Computed values

Compound  Symmetry  System  Method  Remark  Result
La2Mn2CGa2  C2/m, no. 12  -  PET-OMat-S (machine-learned potential)  without LO-TO splitting  highest-frequency Γ mode without LO–TO splitting 586 cm-1
CdCsSbP2  C2/m, no. 12  -  WC  doubtful: it includes the strain energy of another functional's geometry  ΔEf -0.18 eV/atom
MnNb2O6  P42/mnm  -  r2SCAN+rVV10  -  magnetic moment per atom 0.56 Bohr magnetons per atom
NiFe2  P-3m1, no. 164  -  GGA-PBEsol  -  density of electronic states g(E) within roughly 0.2 eV on either side of the Fermi level 1.324 states/eV per atom; avg. Fermi velocity vF 2.551 10⁵ m/s; maximum site-projected spin moment 2.405 Bohr magnetons
Ag4Nb3  I4/mmm, no. 139  -  r²SCAN  -  computed energy band gap 0.00 eV
In3MgEu4  R-3m, no. 166  -  PET-OMat-S (machine-learned potential)  -  lowest optical-branch frequency at the BZ center (negative for an imaginary mode) 44.55 cm-1
Ga2ZnS2TeSe  P1, no. 1  +1.6% uniaxial strain along [001], other dimensions held  GGA-PBEsol  -  median optical transition energy 4.753 eV; elastic strain energy 1.674 meV per atom; uniaxial stress (tension positive) 1.574 GPa
α-cristobalite silica  P4_12_12, no. 92  +1.5% shear strain between [001] and [110]  PBEsol+D3  -  hole effective mass mh* harmonically averaged over directions 1.624 mₑ
Mo2Nb2Ti3  C2/m, no. 12  -  GGA-PBEsol  -  bulk modulus B0 169 GPa
Cu9Ag2AlNi3  Cm, no. 8  -  GGA-PBEsol  -  ΔEf 0.02 eV/atom
Sn4CuNi2Co  P3m1, no. 156  +2.25% shear strain between [0001] and [11-20]  r²SCAN  -  density of electronic states g(E) within roughly 0.2 eV on either side of the Fermi level 0.554 states/eV per atom; elastic strain energy 2.007 meV per atom; stress in shear 1.653 GPa
WVSiC3  P3m1, no. 156  -  PET-MAD-S 1.6 (machine-learned potential)  -  bulk modulus B0 225 GPa
PbLi4P2  Cmmm  -  r2SCAN+D3(BJ)  -  ΔEf -0.33 eV/atom
GaCu3Te4  I-42m, no. 121  on the lattice of Ag3GaTe4  PET-OMat-S (machine-learned potential)  -  shear modulus (VRH average) 12.90 GPa; aggregate Young's modulus Y (VRH) 32.14 GPa; elastic constant C11 32.45 GPa; elastic constant C12 15.37 GPa; elastic constant C13 14.87 GPa; elastic constant C33 34.16 GPa
Cu2BeGeS4  Aem2, no. 39  -  r2SCAN+D3(BJ)  doubtful: it includes the strain energy of another functional's geometry  ΔEf -0.66 eV/atom
Ca2Rh  I4/mmm  -  optB88-vdW  -  density of electronic states g(E) within roughly 0.2 eV on either side of the Fermi level 0.542 states/eV per atom; ΔE (vs. Fm-3m phase) -45.84 meV per atom
Mo7Ta  Immm, no. 71  -  EAM (force field)  -  lowest optical-branch frequency at the BZ center (negative for an imaginary mode) 98.61 cm-1
ZnPbS2  P4/mmm, no. 123  -  MACE-MPA-0 (machine-learned potential)  -  bulk modulus B0 60 GPa
VMoAlGe3  Cm  on the lattice of VMoSiGe3  r2SCAN+SOC  -  density of electronic states g(E) within roughly 0.4 eV on either side of the Fermi level 0.459 states/eV per atom
TlKCl2  R-3m, no. 166  -  GGA-PBEsol  -  shear modulus (VRH average) 8.83 GPa; aggregate Young's modulus Y (VRH) 23.23 GPa; elastic constant C11 31.86 GPa; elastic constant C12 12.37 GPa; elastic constant C13 17.88 GPa
Ni2FeV  P4/mmm, no. 123  +1% biaxial strain in the (001) plane  rev-vdW-DF2  doubtful  magnetic moment per atom 0.22 Bohr magnetons per atom
ZnCoIrTa  F-43m, no. 216  -  HSE06  -  density of electronic states g(E) within roughly 0.2 eV on either side of the Fermi level 0.194 states/eV per atom; DOS spin polarization near EF 97.76 %; maximum site-projected spin moment 1.557 Bohr magnetons
Bi2PtCs2  Cmcm, no. 63  on the lattice of Cs2PtSb2  MACE-MPA-0 (machine-learned potential)  -  bulk modulus B0 21 GPa
Y4S3O4  Amm2, no. 38  at 4.5 GPa  HSE06  -  V/N 16.1 Å³/atom